Simulation summary

[r²SCAN+rVV10] Si(110), with one H on each top Si atom, reaction PH3 → PH2* + H* (opening one of the surface's Si-Si bonds), 1.25 nm² cell: length of the new P-Si bond in the product = 2.27 Å, length of the new H-Si bond in the product = 1.49 Å